Within LAK on r²SCAN geometries, an O atom (bonded to 1 Ga and 3 Zn; 2.69 Å from the defect) at interstitial H (charge +1; as a hydroxyl; nearest metals Ga at 2.3 Å, Zn at 2.5 Å, Zn at 2.7 Å, In at 2.8 Å and In at 3.5 Å) in a-InGaZnO$_{4}$ obtained at a quenching rate of 270 K ps⁻¹ (remark: such values missed their lab check; a learned potential made the glass; includes a lasting rearrangement of the glass) is found to have a ¹⁷O C_Q of -2.18 MHz.